We ran HSE on a substitutional H on an O site in amorphous indium zinc oxide (In/Zn = 5/1) (mean over 3 sites with 4 In around the site) (remark: a learned potential made the glass; not checked against measurements; in r2SCAN it would probably ionise first at most sites) and found that its easiest single-hop barrier for hydrogen migration among the metal cations, charge state +1 is 1.54 eV.
We ran HSE on interstitial H in amorphous In-Zn-O with an In/Zn atomic ratio of 1/2 (mean over sites) (remark: a learned potential made the glass; not checked against measurements) and found that its Em,min for one proton hop to another O, q = +1 is 0.80 eV.
We ran HSE on an O vacancy holding two H in amorphous In-Ga-Zn oxide (In:Ga:Zn = 5:1:6) (mean over sites) (remark: a learned potential made the glass; not checked against measurements; a larger cell would probably lower r2SCAN's barrier at some sites) and found that its lowest energy barrier for converting two metal-bonded hydrogen atoms into one metal-bonded hydrogen and a hydroxyl group in a single hop (charge state 0) is 1.31 eV and its lowest single-step Ea (2 M–H → H2, q = 0) is 1.48 eV.
When an O vacancy in amorphous In-Ga-Zn oxide (In:Ga:Zn = 1:3:6) (mean over sites) is calculated with DD-PBE0 (remark: a learned potential made the glass; not checked against measurements), the lowest single-hop vacancy migration barrier, charge +2 is 0.75 eV.
When missing oxygen atom in amorphous In-Ga-Zn oxide with In, Ga and Zn in the atomic ratio 4:1:1 (mean over sites) is calculated with HSE06 (relaxed in HSE06) (remark: a learned potential made the glass; not checked against measurements), the lowest single-hop vacancy migration barrier, charge +2 is 0.58 eV.
We ran r²SCAN on V_OH defect (one H inside an O vacancy) in a-In-Ga-Zn-O with In:Ga:Zn = 3:1:1 (mean over sites) (remark: a learned potential made the glass; not checked against measurements; in r2SCAN it would probably ionise first at some sites) and found that its lowest single-hop barrier from metal-bound H to hydroxyl, charge state +1 is 1.08 eV and its easiest single-hop barrier for hydrogen migration among the metal cations, charge state +1 is 1.37 eV.
We ran HSE06 (relaxed in HSE06) on interstitial H in amorphous In-Ga-O with an In/Ga atomic ratio of 3/1 (mean over sites) (remark: a learned potential made the glass; not checked against measurements; in r2SCAN it would probably ionise first at some sites) and found that its easiest single-hop barrier for hydrogen migration among the metal cations, charge state -1 is 0.76 eV.
We ran r²SCAN on interstitial hydrogen in amorphous indium gallium zinc oxide (In:Ga:Zn = 2:3:1) (mean over sites) (remark: a learned potential made the glass; not checked against measurements) and found that its Em,min for one proton hop to another O, q = +1 is 0.62 eV.
When an O vacancy in amorphous In-Zn oxide (In:Zn = 1:1) (mean over 4 sites with 3 In + 1 Zn around the O site) is calculated with HSE (remark: a learned potential made the glass; not checked against measurements), the lowest single-hop vacancy migration barrier, charge +2 is 0.53 eV.
When a H2_i molecule in a-In-Ga-Zn-O at an In:Ga:Zn atomic ratio of 2:2:1 (mean over sites beside voids) is calculated with r²SCAN (remark: a learned potential made the glass; not checked against measurements), the lowest single-hop migration barrier of H2 in charge state 0 is 0.71 eV and the lowest activation energy Ea for single-step conversion of H2 to an M–H/OH pair at net charge 0 is 0.68 eV.
We ran r²SCAN on a-InGaZnO4 with interstitial H (mean over sites) (remark: a learned potential made the glass; not checked against measurements; in r2SCAN it would probably ionise first at some sites) and found that its easiest single-hop barrier for hydrogen migration among the metal cations, charge state -1 is 0.78 eV.
We ran HISS on an O vacancy occupied by two H in amorphous In-Ga-Zn oxide with In:Ga:Zn = 1:4:1 (mean over sites) (remark: a learned potential made the glass; not checked against measurements) and found that its easiest single-hop barrier for hydrogen migration among the metal cations, charge state 0 is 1.00 eV, its lowest energy barrier for converting two metal-bonded hydrogen atoms into one metal-bonded hydrogen and a hydroxyl group in a single hop (charge state 0) is 1.34 eV and its lowest single-step Ea (2 M–H → H2, q = 0) is 1.71 eV.
We ran DD-PBE0 on missing oxygen atom in amorphous In-Ga-Zn oxide with In, Ga and Zn in the atomic ratio 4:2:3 (mean over sites) (remark: a learned potential made the glass; not checked against measurements) and found that its lowest single-hop vacancy migration barrier, charge +2 is 0.60 eV.
When oxygen vacancy in amorphous mixed In–Zn oxide, metal ratio In:Zn = 2:1 (mean over 3 sites with 1 In + 3 Zn around the O site) is calculated with HSE (remark: a learned potential made the glass; not checked against measurements), the lowest single-hop vacancy migration barrier, charge +2 is 0.73 eV.
We ran HSE06 (relaxed in HSE06) on an O vacancy occupied by two H in amorphous In-Ga-Zn oxide with In:Ga:Zn = 1:2:1 (mean over sites) (remark: a learned potential made the glass; not checked against measurements; a larger cell would probably lower r2SCAN's barrier at some sites) and found that its lowest single-step Ea (2 M–H → H2, q = 0) is 1.26 eV.
We ran HSE06 (relaxed in HSE06) on interstitial H in amorphous In-Ga oxide (In:Ga = 1:5) (mean over sites) (remark: a learned potential made the glass; not checked against measurements; a larger cell would probably lower r2SCAN's barrier at some sites) and found that its lowest single-hop barrier from metal-bound H to hydroxyl, charge state -1 is 1.25 eV.